First-principles data

compound & symmetry & case & theory & remark & result \\
\hline
non-crystalline Ga-Zn oxide of metal composition Ga:Zn = 1:5 & - & Zn atom (bonded to 4 O; 3.39 Å from the defect) at an O vacancy (charge +2; the missing O was bonded to 2 Ga and 1 Zn; nearest metals Ga at 2.1 Å, Zn at 2.6 Å, Zn at 3.0 Å, Ga at 3.3 Å and Zn at 3.4 Å) & HSE06 on r2SCAN geometries & such values missed their lab check; a learned potential made the glass; the sign means little, as η is near 1 & electric quadrupole interaction constant C_Q(⁶⁷Zn) -18.0 MHz \\
Ir(111) with one fcc-bound O atom per four top-layer Ir atoms (2×2 periodicity) & - & Cl atom (bonded to Mo; Cl-Mo 2.29 Å) of intact adsorbed MoCl5, coverage 0.98 × 10¹⁴ cm⁻² & r2SCAN ΔSCF on r2SCAN+rVV10 geometries & not checked against measurements; may be in another magnetic state; at best metastable, as a reacted form is lower; a bond of the surface opens & Cl 2p3/2 BE shift (after adding the work function of the surface without adsorbates, reference: Cl attached to H in HCl vapor) -4.63 eV; Cl 2p3/2 BE shift, initial-state part (adsorbate-free surface WF added, reference: Cl bonded to H in gas-phase HCl) -0.21 eV; Cl 2p3/2 BE shift due to final-state effects, referenced to Cl bound to H in HCl vapor (WF of the adsorbate-free surface added to the BE) -4.42 eV \\
hexagonal GeO$_2$ & - & substitutional P impurity at the Ge site neighboring a substitutional Hf impurity at the Ge site, charge 0, spin 1/2, about C1 symmetry, nucleus: Ge with 3 O at 1.77 to 1.79 Å, with the most spin & HSE06 & this charge is never the stable one & ⁷³Ge quadrupolar coupling constant 6.85 MHz; asymmetry of the EFG tensor 0.86; net unpaired spin inside the atomic Voronoi polyhedron 0.525 electrons; s-orbital spin population in the atom's PAW sphere 0.233 electrons; PAW-sphere p spin population of the atom 0.168 electrons; d-projected spin magnetization within the atom's PAW sphere 0.003 electrons \\
beta-Si$_3$N$_4$ & - & N vacancy neighboring a substitutional Hf impurity at the Si site, charge state -2, total spin 1/2, N site with CN = 3 (avg. N–Si 1.74 Å), point group ≈ Cs & r2SCAN on HSE06 geometries & - & integrated spin density summed over all Hf sites 0.45 electrons; integrated spin density summed over all N sites 0.25 electrons; integrated spin density summed over all Si sites 0.30 electrons \\
zinc-blende ZnS(110), with one H2S for each top Zn, a third of them split into SH and H & - & band of the S-H stretch of weakly hydrogen-bonded SH2 bonded to Zn (the higher in wavenumber of 2 such; one mode per cell) at the reacting site before the step S-H* + MoO2Cl2 → S-MoO2Cl* + HCl, 1.2 nm² cell & rev-vdW-DF2 & - & harmonic frequency 2286 cm-1 \\
atomic fluorine adsorbed on the aluminum-terminated (110) surface of Al$_3$Ti & - & F at its most stable site, 1.4 atoms/nm² & BEEF-vdW on rescaled rev-vdW-DF2 geometries & the same calculation in rev-vdW-DF2 missed its lab check on pure metals & chemisorption energy of F relative to HF(g) − ½ H$_2$(g), negative if exothermic -1.52 eV \\
zircon-type ZrSiO$_4$ & - & substitutional P impurity at the Si site, total magnetic moment 1 μB for q = 0 and 0 μB for q = -1, metastable configuration at q = 0 & r2SCAN + one-dimensional multiphonon theory with HSE06 coupling & one charge is never the lowest (negative U); it has rearranged away from the named sites; a lower electronic state was found; one vibration describes it poorly; near or past the s-wave limit, so it only shows fast capture; such values missed their lab check badly, and real capture can be far faster & electron capture cross-section σ$_n$ at room temperature via direct multiphonon emission, defect charge q = 0 before capture 4.6e-15 cm² \\
4H-SiC & - & H in an interstitial position neighboring a C vacancy, at the h site of C, total magnetic moment 1 μ_B for q = +2 and 0 μ_B for q = +1, metastable configuration for q = +1 & HISS & one charge is never the lowest (negative U); other motions may carry the capture; such barriers missed their lab check, and real ones can be far lower & E$_b$ (Marcus), electron capture, q = +2 1.05 eV \\
otherwise clean GaN(10-10), with one Sc atom in the nearest like top site that isn't bonded to the site & - & reaction NH3(g) + CH3* → NH2* + CH4(g) (exchange with a surface group; the molecule's H atom bonds to the surface group's C atom, and the rest of the molecule stays on the surface) at a surface Ga atom, a neighbouring N bears H, 1.32 nm² cell & transition-state theory on r2SCAN+rVV10 & not checked against measurements; the barrier may be largely the molecule's release from another site & log10 r (r in s⁻¹ per free site), from the gas phase at 1 Torr and 700 °C 0.9; log10 r (r in s⁻¹ per free site), from the gas phase at 1 Torr and 900 °C 1.0; log10 r (r in s⁻¹ per free site), from the gas phase at 1 Torr and 1100 °C 1.1; log10 k (s⁻¹) for barrier crossing from the adsorbed state, 700 °C 4.3; log10 k (s⁻¹) for barrier crossing from the adsorbed state, 900 °C 5.8; log10 k (s⁻¹) for barrier crossing from the adsorbed state, 1100 °C 6.8 \\
monoclinic ZrO$_2$ & P2$_1$/c & substitutional Ti impurity at the Zr site neighboring a substitutional C impurity at the O site, charge -1, spin 1/2, on the O site with 4 Zr at a mean 2.21 Å, about C1 symmetry, nucleus: Zr with 6 O at 2.04 to 2.32 Å and 1 C at 2.26 Å, 2.26 Å from the atom with the most spin & HSE06 & hardly checked against measurements for such a metal; this charge is never the stable one; the isotropic part is numerically unsure by about 3 MHz; the isotropic part lacks core polarization & smallest-magnitude principal value of the ⁹¹Zr hyperfine tensor -18.3 MHz; ⁹¹Zr hyperfine interaction tensor eigenvalue of second-largest magnitude -20.8 MHz; ⁹¹Zr principal hyperfine coupling constant of largest magnitude -35.7 MHz \\
amorphous In-Ga-Zn oxide (In:Ga:Zn = 5:1:3) & - & O atom (bonded to 4 In; 2.79 Å from the defect) at an O vacancy holding two H (charge 0; as two H on metals; the missing O was bonded to 2 In and 2 Zn; nearest metals In at 2.1 Å, Zn at 2.3 Å, In at 2.4 Å, Zn at 2.6 Å and Zn at 3.7 Å) & r2SCAN & such values missed their lab check; a learned potential made the glass; the sign means little, as η is near 1 & ¹⁷O quadrupole coupling C_Q (eQV_zz/h) -2.57 MHz; asymmetry η$_Q$ of the quadrupole coupling tensor 0.90 \\
a-InGaZnO$_4$ (low density, 4.75 g/cc) & - & O atom (bonded to 2 In and 1 Zn; 3.13 Å from the defect) at an O vacancy with one H 3.0 Å away (charge -1; as H on metal; the missing O was bonded to 2 In and 1 Zn; the metals nearest to the vacant site are In at 1.4 Å, In at 2.4 Å, Zn at 2.6 Å, Ga at 3.1 Å and In at 3.7 Å) & r2SCAN & not checked against measurements; a learned potential made the glass; metals trap two of the electrons, and in HSE06 such forms are almost never as stable as charge +1; without the cell's charged background, about 0.2 eV higher per unit of positive charge; with the core hole its sign may differ & initial-state O 1s core-level binding energy shift relative to the O average in the defect-free film -0.73 eV; initial-state O 1s core-level shift (CLS) from the same atom's binding energy in the pristine structure -0.36 eV \\
alpha-cristobalite SiO$_2$ (101) surface carrying 4.9 × 10¹⁴ single silanols/cm² & - & band of the antisymmetric C-H stretch of CH3 bonded to C (one mode per cell) at the reacting site after the step Hf-O-H* + ZnEt2 → Hf-O-ZnEt* + C2H6 (earlier: HfCl4 binds at O-H and loses Cl as HCl, then H2O replaces the grafted group's Cl with OH, releasing HCl (three times)), 1.6 nm² supercell & rev-vdW-DF2 & the product may have lower forms & mean length of the bonds involved in the stretch 1.102 Å \\
HF-assisted hydrolysis of the Si–O bond in the SiO$_2$ cluster model Si(OSiH$_3$)$_3$-OH in aqueous solution & - & 1 M etchant, 3 more waters treated explicitly, associative channel, distinct from the lowest-lying path found & ωB97M-V/C-PCM//B3LYP-D4 & this method missed its lab check & Gibbs free energy barrier at 25 °C (largest rise from the reactants or any preceding minimum) 93.3 kJ/mol \\
uncovered (0001) face of ruthenium & - & band of the rock of CH2 bonded to C and two Ru (the 3rd highest in wavenumber of 3 such; one mode per cell) at the reacting site after the step Et* → CH2=CH2* + H* (earlier: Et is adsorbed alone), 1.0 nm² supercell & rev-vdW-DF2 & not checked against measurements; the product may have lower forms & integrated IR absorption intensity per cell, polarised along the surface normal 2.0 km/mol \\
reaction Pt(CH$_3$)$_2$(cod)* → Pt(CH$_3$)$_2$* + cod* on Pt(111) & - & cod: 1,5-cyclooctadiene & optB88-vdW//rev-vdW-DF2 & this method puts whole depositions too far uphill & energy of reaction with all species adsorbed separately -0.43 eV \\
Cl at the Σ5 (210)[001] symmetric tilt grain boundary in bcc W & - & one solute atom per 0.90 nm² & RPBE & only its sign in r2SCAN was checked against measurements; the fracture surfaces are metastable & solute-induced change in the work of separation per solute atom in the Rice-Wang model, lowest-energy site on either fracture surface (negative = embrittling) -4.68 eV \\
bare InP(111)A-(2×2) & - & reaction H2O(g) → OH* + H* (dissociative adsorption; OH goes to the In atom and H to the P atom) at two bonded surface atoms (bare In and bare P), surface cell area 1.80 nm² & r2SCAN+rVV10 & not checked against measurements & reactant adsorption energy (negative if bound) -0.56 eV; reaction energy from separated reactants to product -0.33 eV \\
decomposition of Al(CH$_3$)$_3$* to Al(CH$_3$)$_2$* + CH$_3$* on acac-covered Al/Sc-terminated Al$_3$Sc(111) at 2.5 acac/nm² & - & 2.03 nm² cell, acac: acetylacetonate & rev-vdW-DF2 & this method puts whole depositions too far uphill; the layer rearranges into a higher form than its reference, and a lower one may exist & energy of reaction with all species adsorbed separately -0.54 eV \\
the gas-phase protolysis GaH(C2H5)2 + H2 → GaH2(C2H5) + C2H6 & - & - & ωB97M-V//ωB97X-D3(BJ) & this method missed its lab check on activation energies & H(TS) − H(separated reactants) at 298 K on the singlet (S = 0) surface 126.7 kJ/mol \\
AlN(0001) with adsorbed H & - & reaction GaCl(g) + H* → GaHCl* (insertion in a surface bond) at a surface Al atom, three out of four top-layer atoms carry H, 1.00 nm² simulation cell & HSE06-D3(BJ)//r2SCAN+rVV10 & not checked against measurements; a lower path may exist; other bonds change too & energy barrier measured from the start of the path 2.63 eV; relative energy of the transition state (zero = separated reactants) -0.17 eV; activation energy for the back reaction 2.40 eV \\
hexagonal MoC & P-6m2 & Ag diffusion via vacancies, replacing carbon, with a carbon-site vacancy as its partner & r2SCAN & - & net atomic charge of Ag from Bader analysis, lowest-energy state -0.32 e; local magnetic moment on Ag in the most stable configuration 0 μB; defect-induced volume change upon relaxation, lowest-energy state 12.8 Å3; closest Ag-Mo contact in the lowest-energy structure 2.39 Å; closest Ag-C contact in the lowest-energy structure 2.45 Å \\
NH$_3$-facilitated splitting of the Si–N linkage of Si(NHSiH$_3$)(NH$_2$)$_2$-NH$_2$ (a molecular model of silicon nitride) by water in aqueous media & - & 1 M etchant, 3 more waters treated explicitly, associative channel, distinct from the lowest-lying path found & PBE0-D3(BJ)/SMD//B3LYP-D4 & this method missed its lab check; ωB97M-V's Si-N barriers are far below those from measured etch rates & Gibbs free energy barrier at 25 °C (largest rise from the reactants or any preceding minimum) 57.8 kJ/mol \\
InAs:Sn (F-43m, N_Sn = 5.6×10²⁰ cm⁻³, 3.12% of As sites) & - & periodic impurity array (q = 0), undoped r2SCAN+rVV10 latt. params., w/o SOC & TASK on r2SCAN geometries & not checked against measurements & number of delocalised holes introduced per dopant 1 \\